According to PET-OMat-S (machine-learned potential), orthorhombic Cs2PbCdBr3Cl3 (Cmmm, #65) has a highest zone-centre vibration of the computed cell of 222.0 cm⁻¹.

According to PBEsol+D3(BJ), rhombohedral indium aluminum oxide InAlO3 (R32, #155) has a highest zone-centre vibration of the computed cell of 680.7 cm⁻¹.

At the PBE level, zircon-type scandium orthoarsenate (I4_1/amd, #141) shows a highest zone-centre vibration of the computed cell of 853.3 cm⁻¹.

At the PBE level, fluorite-type magnesium difluoride shows a highest zone-centre vibration of the computed cell of 453.2 cm⁻¹.

According to CHGNet 0.3.0 (machine-learned potential), a two-dimensional crystal of hafnium zirconium platinum sulfide Hf2ZrPtS8 has a highest zone-centre vibration of the computed cell of 290.7 cm⁻¹.

At the PBEsol level, rocksalt gallium(III) nitride (Fm-3m, #225) shows a highest zone-centre vibration of the computed cell of 566.7 cm⁻¹.

According to PBEsol, monoclinic MgVAsO6 (Cm, #8) has a highest zone-centre vibration of the computed cell of 979.9 cm⁻¹.

According to PET-OMat-S (machine-learned potential), antiperovskite Sc3InC (Pm-3m) has a highest zone-centre vibration of the computed cell of 517.3 cm⁻¹.